First-principles data

At the r2SCAN ΔSCF on r2SCAN+rVV10 geometries level, a surface N atom (bonded to 2 H and Si, and to In of the adsorbate; donating an H bond to N; level with the adsorbate-free surface's top heavy atom) beside intact adsorbed InMe3 on Si3N4(0001) (β phase, NH2: 6.0 nm⁻², NH: 6.0 nm⁻²) (coverage 0.67 per nm²) (remark: its lab check passed, but had no case like this) shows a core-level N 1s binding energy (from the vacuum level of the adsorbate-free surface, calibrated to one measured line) of 402.39 eV, a core-level N 1s binding-energy shift (relative to the substrate's own line) of 1.97 eV, an initial-state part of the N 1s shift (relative to the substrate's own line) of 1.38 eV and a final-state (screening) part of the N 1s shift (relative to the substrate's own line) of 0.59 eV.
According to PBEsol ΔSCF on r2SCAN+rVV10 geometries, an N atom (in Cl3H2MoN; bonded to 2 H and Mo) of the adsorbed product of the step O-MoCl4* + NH3 → O-MoCl3(NH2)* + HCl (earlier: MoCl5 binds at O-H and loses Cl as HCl) on (101)-oriented α-cristobalite SiO2 with a single-silanol surface concentration of 4.9 × 10¹⁴ cm⁻² (coverage 0.61 per nm²) (remark: its lab check passed, but had no case like this; the product may have lower forms) has a core-level N 1s binding energy (from the vacuum level of the adsorbate-free surface, calibrated to one measured line) of 404.44 eV.
According to r2SCAN ΔSCF on r2SCAN+rVV10 geometries, a surface N atom (bonded to 2 H and Al, and to Hf of the adsorbate; donating an H bond to N; 0.1 Å above the adsorbate-free surface's top heavy atom) beside the adsorbed product of the step N-H* + Hf(NMe2)4 → N-Hf(NMe2)3* + HNMe2 on (10-10) surface of AlN with one NH2 group bound to each outermost aluminum atom and one hydrogen atom to each outermost nitrogen atom (coverage 1.08 per nm²) (remark: its lab check passed, but had no case like this; the product may have lower forms) has a core-level N 1s binding energy (from the vacuum level of the adsorbate-free surface, calibrated to one measured line) of 402.26 eV, a core-level N 1s binding-energy shift (relative to the substrate's own line) of 1.40 eV, an initial-state part of the N 1s shift (relative to the substrate's own line) of 0.53 eV and a final-state (screening) part of the N 1s shift (relative to the substrate's own line) of 0.87 eV.
At the RPBE ΔSCF on r2SCAN+rVV10 geometries level, an N atom (bonded to 2 C and Si, and to Cu of the surface; one of 2 alike) of intact adsorbed SiMe2(NMe2)2 on adsorbate-free Cu (111) facet (coverage 1.14 per nm²) (remark: its lab check passed, but had no case like this; the hole is probably overscreened in this small cell) shows a core-level N 1s binding energy (from the Fermi level, calibrated to one measured line) of 399.42 eV.
At the PBEsol ΔSCF on r2SCAN+rVV10 geometries level, an N atom (bonded to 2 C and Zr, and to Hf of the surface) of intact adsorbed ZrCp(NMe2)3 on amorphous HfO2 surface with OH at an areal density of 6.7 nm⁻² (coverage 0.84 per nm²) (remark: its lab check passed, but had no case like this; one small patch, and a learned potential made the glass; a bond of the surface opens) shows a core-level N 1s binding energy (from the vacuum level of the adsorbate-free surface, calibrated to one measured line) of 402.69 eV.
At the r2SCAN ΔSCF on r2SCAN+rVV10 geometries level, an N atom (bonded to 2 C and Si, and to Ru of the surface; one of 2 alike) of intact adsorbed SiMe2(NMe2)2 on bare Ru(0001) (coverage 0.99 per nm²) (remark: its lab check passed, but had no case like this) shows a core-level N 1s binding energy (from the Fermi level, calibrated to one measured line) of 399.73 eV.
According to r2SCAN ΔSCF on r2SCAN+rVV10 geometries, an N atom (bonded to 2 C and Hf, and to Mg of the surface; N-C 1.46 Å, N-Hf 2.07 Å, N-surface Mg 2.42 Å) of intact adsorbed Hf(NMe2)4 on bare MgO(100) surface (coverage 0.71 per nm²) (remark: its lab check passed, but had no case like this) has a core-level N 1s binding energy (from the vacuum level of the adsorbate-free surface, calibrated to one measured line) of 402.79 eV.
At the PBEsol ΔSCF on r2SCAN+rVV10 geometries level, an N atom (bonded to 3 H, and to Zn of the surface; donating an H bond to O) of intact adsorbed NH3 on pristine surface of amorphous InGaZnO4 (coverage 0.86 per nm²) (remark: its lab check passed, but had no case like this; one small patch, and a learned potential made the glass) shows a core-level N 1s binding energy (from the vacuum level of the adsorbate-free surface, calibrated to one measured line) of 406.52 eV.
At the PBEsol ΔSCF on r2SCAN+rVV10 geometries level, an N atom (bonded to 2 N, and to Mo of the surface) of intact adsorbed benzotriazole on adsorbate-free Mo (110) facet (coverage 0.89 per nm²) (remark: its lab check passed, but had no case like this) shows a core-level N 1s binding energy (from the Fermi level, calibrated to one measured line) of 399.29 eV.
At the r2SCAN ΔSCF on r2SCAN+rVV10 geometries level, an N atom (bonded to H and 2 C, and to Si of the surface) of intact adsorbed HNMe2 on clean Si-Co-Si trilayer-terminated CoSi2(111) (coverage 0.91 per nm²) (remark: its lab check passed, but had no case like this) shows a core-level N 1s binding energy (from the Fermi level, calibrated to one measured line) of 400.74 eV.
At the PBEsol ΔSCF on r2SCAN+rVV10 geometries level, an N atom (in C6H14NSi; bonded to 2 C and Si) of reacted SiH3(NiPr2) (split into C6H14NSi (on Ir) and 3 × H (on Ir)) on adsorbate-free Ir (111) facet (coverage 0.98 per nm²) (remark: its lab check passed, but had no case like this; other products may be lower) shows a core-level N 1s binding energy (from the Fermi level, calibrated to one measured line) of 398.16 eV.
At the HSE06 ΔSCF level, an added N atom (bonded to 1 H at 1.00 Å, 1 Ga at 1.88 Å, 1 Al at 1.90 Å and 1 Zn at 1.95 Å; 0.4 Å into the amorphous Al2O3 from the interface) at an O vacancy with added NH (charge 0; at the interface) in a stack of amorphous Al2O3 on amorphous InGaZn4O7 (remark: atoms' shifts narrowly missed their lab check; one small model of the interface; includes a wider rearrangement of the stack; atoms move off their sites) shows a core-level N 1s binding energy (from the valence band maximum of amorphous InGaZn4O7, calibrated to one measured line) of 394.95 eV.
According to PBEsol ΔSCF on r2SCAN+rVV10 geometries, an N atom (bonded to 2 C and Si, and to Al of the surface) of intact adsorbed SiH2(NMe2)2 on bare NiAl(110) surface (coverage 1.08 per nm²) (remark: its lab check passed, but had no case like this) has a core-level N 1s binding energy (from the Fermi level, calibrated to one measured line) of 399.45 eV.
According to r2SCAN ΔSCF on r2SCAN+rVV10 geometries, an N atom (bonded to 2 C and Zr) of intact adsorbed Zr(NMe2)4 on adsorbate-free Rh (111) facet (coverage 1.01 per nm²) (remark: its lab check passed, but had no case like this; the hole is probably overscreened in this small cell; a charge-transfer final state, so the main line may lie higher) has a core-level N 1s binding energy (from the Fermi level, calibrated to one measured line) of 397.85 eV.
According to RPBE ΔSCF on r2SCAN+rVV10 geometries, an N atom (bonded to O, and to Ru of the surface) of intact adsorbed NO on bare RuAl(110) surface (coverage 1.00 per nm²) (remark: its lab check passed, but had no case like this; at best metastable, as a reacted form is lower) has a core-level N 1s binding energy (from the Fermi level, calibrated to one measured line) of 400.24 eV.
According to PBEsol ΔSCF on r2SCAN+rVV10 geometries, an N atom (bonded to 2 C and Zr; accepting an H bond from O; one of 4 alike) of intact adsorbed Zr(NEtMe)4 on hydroxylated α-Al2O3(0001), with 15.3 bridging OH per nm² (coverage 0.73 per nm²) (remark: its lab check passed, but had no case like this) has a core-level N 1s binding energy (from the vacuum level of the adsorbate-free surface, calibrated to one measured line) of 402.04 eV.
According to r2SCAN ΔSCF on r2SCAN+rVV10 geometries, a surface N atom (bonded to H and Ga, and to Mo of the adsorbate; 0.1 Å above the adsorbate-free surface's top heavy atom) beside the adsorbed product of the step N-H* + MoO2Cl2 → N-MoO2Cl* + HCl on GaN(10-10), with one NH2 on each top Ga and one H on each top N (coverage 1.01 per nm²) (remark: its lab check passed, but had no case like this; the product may have lower forms) has a core-level N 1s binding energy (from the vacuum level of the adsorbate-free surface, calibrated to one measured line) of 401.53 eV, a core-level N 1s binding-energy shift (relative to the substrate's own line) of 0.46 eV, an initial-state part of the N 1s shift (relative to the substrate's own line) of -0.01 eV and a final-state (screening) part of the N 1s shift (relative to the substrate's own line) of 0.47 eV.
At the RPBE ΔSCF on r2SCAN+rVV10 geometries level, a surface N atom (bonded to 5 Ti, and to Si of the adsorbate; 0.2 Å above the adsorbate-free surface's top heavy atom) beside intact adsorbed SiH(NMe2)3 on bare TiN(100) surface (coverage 0.86 per nm²) (remark: its lab check passed, but had no case like this) shows a core-level N 1s binding energy (from the Fermi level, calibrated to one measured line) of 397.37 eV and a core-level N 1s binding-energy shift (relative to the substrate's own line) of 0.15 eV.
At the PBEsol ΔSCF on r2SCAN+rVV10 geometries level, a surface N atom (bonded to H and 3 Ta; level with the surface's top heavy atom; one of 12 alike) of θ-TaN(0001), with a full layer of NH in the places of the next N (remark: its lab check passed, but had no case like this; an idealized termination; the slab is probably too thin, so it may be 0.4 eV off) shows a core-level N 1s binding energy (from the Fermi level, calibrated to one measured line) of 396.64 eV and a core-level N 1s binding-energy shift (relative to the substrate's own line) of -1.58 eV.
According to RPBE ΔSCF on r2SCAN+rVV10 geometries, an N atom (in C2H6N; bonded to 2 C, and to 2 Pt of the surface) of the adsorbed product of the step SiMe3(NMe2) → SiMe3* + NMe2* on adsorbate-free Pt (111) facet (coverage 0.94 per nm²) (remark: its lab check passed, but had no case like this; the program warned about the relaxation's electronic state; the product may have lower forms) has a core-level N 1s binding energy (from the Fermi level, calibrated to one measured line) of 398.57 eV.
According to HSE06 ΔSCF on r2SCAN+rVV10 geometries, an N atom (bonded to 2 C and Hf) of intact adsorbed HfCp(NMe2)3 on pristine (-111) facet of m-ZrO2 (coverage 0.75 per nm²) (remark: its lab check passed, but had no case like this) has a core-level N 1s binding energy (from the vacuum level of the adsorbate-free surface, calibrated to one measured line) of 402.49 eV.
According to r2SCAN ΔSCF on r2SCAN+rVV10 geometries, an N atom (bonded to 2 C and Hf; one of 2 alike) of intact adsorbed Hf(NMe2)4 on pristine C54 TiSi2(001) (coverage 0.64 per nm²) (remark: its lab check passed, but had no case like this; the thin slab distorts; the surface is metastable, as it has a lower form) has a core-level N 1s binding energy (from the Fermi level, calibrated to one measured line) of 398.23 eV.
At the LAK ΔSCF on r2SCAN geometries level, an added N atom (bonded to 1 Ti at 1.74 Å and 2 Hf at 2.14 to 2.75 Å; 2.1 Å into the amorphous HfO2 from the electrode's outer plane) at N on O's site (2.1 Å into the amorphous HfO2 from the electrode's outer plane) in a stack of TiN(001)/a-HfO2/TiN(001) stack with 5.2 extra O atoms per nm² (remark: atoms' shifts narrowly missed their lab check; one small model of the interface; the stack has a lower, rebuilt form) shows a core-level N 1s binding energy (from the Fermi level, calibrated to one measured line) of 394.99 eV and a core-level N 1s binding-energy shift (relative to the mean line inside the electrode without the defect) of -2.24 eV.
According to RPBE ΔSCF on r2SCAN+rVV10 geometries, an N atom (bonded to 3 C) of gaseous ethyldimethylamine (NEtMe2) (isolated molecule) has a core-level N 1s binding energy (from the vacuum level, calibrated to one measured line) of 404.54 eV and a core-level N 1s binding-energy shift (relative to N bonded to 3 H in gaseous NH3) of -0.98 eV.
According to r2SCAN ΔSCF on r2SCAN+rVV10 geometries, an N atom (in C9H24HfN3; bonded to 2 C and Hf; one of 2 alike) of the adsorbed product of the step Hf(NEtMe)4 → Hf(NEtMe)3* + NEtMe* on unpassivated silicon (100) in the p(2×2) tilted-dimer structure (coverage 0.85 per nm²) (remark: its lab check passed, but had no case like this; the product may have lower forms) has a core-level N 1s binding energy (from the vacuum level of the adsorbate-free surface, calibrated to one measured line) of 403.44 eV.
At the HSE06 ΔSCF on r2SCAN+rVV10 geometries level, an N atom (bonded to 2 C and Hf; one of 4 alike) of gaseous tetrakis(ethylmethylamido)hafnium (Hf(NEtMe)4) (isolated molecule) (remark: its lab check passed, but lacked some of these elements) shows a core-level N 1s binding energy (from the vacuum level, calibrated to one measured line) of 402.82 eV and a core-level N 1s binding-energy shift (relative to N bonded to 3 H in gaseous NH3) of -2.70 eV.
According to r2SCAN ΔSCF on r2SCAN+rVV10 geometries, an N atom (in C5H9N2, which has no bond to the surface; bonded to 3 C; one of 2 alike) of reacted 1,3-dimethylimidazol-2-ylidene (turned into C5H9N2 (with H from the slab, with no bond to the surface)) on (0001)-oriented 4H-SiC with a single OH attached to every outermost silicon atom (coverage 1.02 per nm²) (remark: an idealized termination; other products may be lower; less sure, as electrons probably drifted into a level that the hole pulls down) has a core-level N 1s binding energy (from the vacuum level of the adsorbate-free surface, calibrated to one measured line) of 407.55 eV.
At the r2SCAN ΔSCF on r2SCAN+rVV10 geometries level, an N atom (bonded to 3 C and In) of gaseous (3-dimethylaminopropyl)dimethylindium (InMe2(dmp)) (isolated molecule) (remark: its lab check passed, but lacked some of these elements) shows a core-level N 1s binding energy (from the vacuum level, calibrated to one measured line) of 405.47 eV, a core-level N 1s binding-energy shift (relative to N bonded to 3 H in gaseous NH3) of -0.05 eV, an initial-state part of the N 1s shift (relative to N bonded to 3 H in gaseous NH3) of 1.80 eV and a final-state (screening) part of the N 1s shift (relative to N bonded to 3 H in gaseous NH3) of -1.85 eV.